First-principles data

We ran DFT (PBEsol) on Ag₃Cu₃Sn₂ (Pmm2) ((001)-plane biaxial strain: +1.5%) and found that its strain normal to the (001) plane is -2.043 %.